Simulation summary

Task: estimate the AK13 result for TlCdCsF₄ (space group #107).
Answer: one-third of the trace of the high-frequency dielectric tensor 2.438, static refractive index n(0) averaged over directions 1.561 and extraordinary minus ordinary refractive index 0.008

Q: What does r2SCAN+D3(BJ)-ATM give for Hf₃Sr₂O₈ (space group #12)?
A: The one-third of the trace of the high-frequency dielectric tensor is 3.534 and the static refractive index n(0) averaged over directions is 1.880.

Task: estimate the r2SCAN result for Pb₂CdSSe₂ (space group #36).
Answer: one-third of the trace of the high-frequency dielectric tensor 10.77 and static refractive index n(0) averaged over directions 3.282

Q: What does PBEsol give for CaSO2 (space group Aea2)?
A: The one-third of the trace of the high-frequency dielectric tensor is 4.502 and the static refractive index n(0) averaged over directions is 2.122.

Q: What does SG4 give for Sn₂NaRbCl₆ (space group #146) (on the lattice of KNaSn2Cl6) (remark: doubtful)?
A: The one-third of the trace of the high-frequency dielectric tensor is 3.305, the static refractive index n(0) averaged over directions is 1.818 and the extraordinary minus ordinary refractive index is -0.022.

Q: What does PBEsol give for AlLiRbCsH₆ (space group #156)?
A: The one-third of the trace of the high-frequency dielectric tensor is 3.442, the static refractive index n(0) averaged over directions is 1.855 and the extraordinary minus ordinary refractive index is 0.020.

Q: What does r2SCAN+D3(BJ)-ATM give for SrSe₃ (space group #7) (remark: doubtful)?
A: The one-third of the trace of the high-frequency dielectric tensor is 7.304 and the static refractive index n(0) averaged over directions is 2.703.

Task: estimate the LDA result for TaBiBa₂O₆ (space group #12).
Answer: one-third of the trace of the high-frequency dielectric tensor 5.653 and static refractive index n(0) averaged over directions 2.378

Task: estimate the HLE16 result for GaCsAsH (space group #156).
Answer: one-third of the trace of the high-frequency dielectric tensor 6.556 and static refractive index n(0) averaged over directions 2.560

Q: What does r2SCAN+D3(BJ)-ATM give for SnBa₂GeO₆ (space group #4)?
A: The one-third of the trace of the high-frequency dielectric tensor is 3.263 and the static refractive index n(0) averaged over directions is 1.806.

Experimentally, SbTaO4 (stibiotantalite, Pna21) has a refractive index of 2.37 (at 589 nm, least principal value) and a size of the birefringence of 0.08 (single crystal, at 589 nm).
Task: estimate the HLE16 result for SbTaO4 (space group I41/a).
Answer: one-third of the trace of the high-frequency dielectric tensor 6.248, static refractive index n(0) averaged over directions 2.500 and extraordinary minus ordinary refractive index -0.168

Q: What does r2SCAN+D3(BJ) give for Sr₄BaN₂O₂ (space group #12) (remark: doubtful)?
A: The one-third of the trace of the high-frequency dielectric tensor is 5.437 and the static refractive index n(0) averaged over directions is 2.332.

Task: estimate the LDA result for PbCaK₂O₄ (space group #10) (remark: doubtful).
Answer: one-third of the trace of the high-frequency dielectric tensor 4.206 and static refractive index n(0) averaged over directions 2.051

Task: estimate the PBEsol result for In2Al3Sb5 (space group I-4m2) (remark: doubtful).
Answer: one-third of the trace of the high-frequency dielectric tensor 15.46 and static refractive index n(0) averaged over directions 3.932

Measurements on BaSnO3 (Pm-3m) find an electronic permittivity of 3.39 (cubic perovskite, single crystal) and a refractive index of 1.92 (single crystal, at 1800 nm, melt-grown).
Q: What does AK13 give for cubic barium metastannate?
A: The one-third of the trace of the high-frequency dielectric tensor is 4.183, the static refractive index n(0) averaged over directions is 2.045 and the extraordinary minus ordinary refractive index is 0.000.

Task: estimate the PBEsol result for Al₂SSe₂ (space group #12) (remark: doubtful).
Answer: one-third of the trace of the high-frequency dielectric tensor 8.221, average lattice thermal conductivity at 300 K 1.560 W m⁻¹ K⁻¹, orientation-averaged phonon thermal conductivity at 300 K for isotopically pure material 1.565 W m⁻¹ K⁻¹ and static refractive index n(0) averaged over directions 2.867

Task: estimate the LDA result for Sr2CaSbBr2Cl (space group P4/mmm) (remark: doubtful).
Answer: one-third of the trace of the high-frequency dielectric tensor 5.049 and static refractive index n(0) averaged over directions 2.247

Q: What does LDA give for PdBaO₃ (space group #186)?
A: The one-third of the trace of the high-frequency dielectric tensor is 5.670, the static refractive index n(0) averaged over directions is 2.381 and the extraordinary minus ordinary refractive index is 0.642.

Q: What does AK13 give for MgSbSe₂I (space group #12)?
A: The one-third of the trace of the high-frequency dielectric tensor is 6.639 and the static refractive index n(0) averaged over directions is 2.577.

Q: What does LDA give for BiMg₄SbAs₂O₁₂ (space group #38)?
A: The one-third of the trace of the high-frequency dielectric tensor is 3.590 and the static refractive index n(0) averaged over directions is 1.895.

Task: estimate the r2SCAN+D3(BJ)-ATM result for HfSn3O8 (space group P2).
Answer: one-third of the trace of the high-frequency dielectric tensor 4.216 and static refractive index n(0) averaged over directions 2.053

Q: What does r2SCAN+D3(BJ)-ATM give for HfZrSn2O8 (space group Immm)?
A: The one-third of the trace of the high-frequency dielectric tensor is 4.240 and the static refractive index n(0) averaged over directions is 2.059.

Task: estimate the r2SCAN+D3(BJ)-ATM result for Au₂Ag₂CsRbP₂ (space group #5) (remark: doubtful).
Answer: one-third of the trace of the high-frequency dielectric tensor 8.353 and static refractive index n(0) averaged over directions 2.890

Q: What does PBEsol give for Zn₂Ca₂O₂SeTe (space group #156) (remark: doubtful)?
A: The one-third of the trace of the high-frequency dielectric tensor is 6.093, the average lattice thermal conductivity at 300 K is 3.734 W m⁻¹ K⁻¹, the 300 K lattice thermal conductivity (LTC) transverse to the c axis is 4.508 W m⁻¹ K⁻¹, the phonon thermal conductivity along the c-axis at 300 K is 2.187 W m⁻¹ K⁻¹, the orientation-averaged phonon thermal conductivity at 300 K for isotopically pure material is 3.807 W m⁻¹ K⁻¹ and the static refractive index n(0) averaged over directions is 2.469.